Calculated properties

PbF$_{3}$⁻ formation by electron attachment to gas-phase PbF$_{4}$ with loss of a neutral fluorine atom by B2GP-PLYP-D3(BJ)//ωB97X-D3(BJ) (remark: not checked against measurements) => reaction threshold energy from thermochemistry at 0 K -2.17 eV
Si(100)-(2×1), with one F on each dimer atom, etch step (*Si)2(*SiF)SiF + HF(g) → (*Si)2SiF2 + *SiHF (HF breaking the Si-Si dimer bond), 1.18 nm² cell by r2SCAN+rVV10 => ZPE correction to the activation energy from the adsorbed state -0.08 eV, zero-point energy correction to the transition-state energy, relative to the separated reactants -0.02 eV, ZPE correction to E$_{ads}$ before reaction 0.06 eV, zero-point contribution to the reaction energy, referenced to the separated reactants and taken to the product 0.04 eV
TeOF$_{2}$ + F⁺ + 2e⁻ channel in the electron ionization of gas-phase TeOF$_{3}$ by CCSD(T)//ωB97X-D3(BJ) (remark: not checked against measurements) => reaction threshold energy from thermochemistry at 0 K 19.11 eV
monoclinic (P21/c) Hf0.5Zr0.5O2 with Sb on 6.25% of the cation sites and compensating vacancies on 1.56% of the O sites, stress-free, one quasi-random Hf15Zr15Sb2O63 cell by r2SCAN+rVV10 => ε$_{r}$^S (static, mean) 19.7, lowest principal static κ at fixed strain 16.7, middle principal static relative permittivity at fixed strain 20.6, maximum principal static dielectric constant, strain-clamped 21.9